Computed values

DFT (r2SCAN) run on strontium aluminum silicide SrAl2Si2 (P-3m1, #164), r2SCAN-optimized geometry finished: mean Fermi velocity = 4.11 ×10⁵ m/s
r²SCAN+SOC run on CsCl-type CaPd (Pm-3m), r2SCAN structure finished: mean Fermi velocity = 8.02 ×10⁵ m/s
hybrid DFT (HSE06) run on intermetallic SrNi2Al9 (P6/mmm, #191), r2SCAN-optimized geometry finished: mean Fermi velocity = 7.85 ×10⁵ m/s
DFT (PBEsol) run on thallium sulfide TlS (R-3m, #166), r2SCAN-optimized geometry (remark: without dispersion, so weakly bound layers or chains may lie too far apart; it has a gap, or nearly one, in some functional, so may be no metal) finished: mean Fermi velocity = 5.11 ×10⁵ m/s
LAK run on hafnium ruthenium silicide HfRuSi (P-62m, #189), r2SCAN-optimized geometry finished: mean Fermi velocity = 5.48 ×10⁵ m/s
LAK run on orthorhombic Cu2GeSe3 (Imm2), r2SCAN structure, axes a < c < b (remark: its Fermi surface is small, so slight doping could change this greatly; it has a gap, or nearly one, in some functional, so may be no metal) finished: mean Fermi velocity = 3.17 ×10⁵ m/s
DFT (PBEsol) run on half-Heusler MgAuSn, r2SCAN-optimized geometry finished: mean Fermi velocity = 10.7 ×10⁵ m/s
DFT (r2SCAN) run on intermetallic BaAu2Sn2 (P4/nmm, #129), r2SCAN-optimized geometry finished: mean Fermi velocity = 8.02 ×10⁵ m/s
LAK run on MoSi2-type Ti2Pd, r2SCAN-optimized geometry finished: mean Fermi velocity = 4.86 ×10⁵ m/s
r²SCAN+SOC run on titanium antimonide TiSb2 (I4/mcm, #140), r2SCAN-optimized geometry finished: mean Fermi velocity = 3.71 ×10⁵ m/s
hybrid DFT (HSE06) run on lanthanum zinc germanide La2Zn3Ge6 (Cmcm, #63), r2SCAN-relaxed structure, c < a < b finished: mean Fermi velocity = 5.59 ×10⁵ m/s
DFT (PBEsol) run on Y3Tl5 (Cmcm), r2SCAN structure, axes b < a < c finished: mean Fermi velocity = 4.60 ×10⁵ m/s